[r2SCAN] LaY3Te4F4 (P2/m) (remark: doubtful: the cell and its end members may not have kept one structure): energy of mixing from LaTeF and YTeF in the R-3m structure = 43.15 meV/atom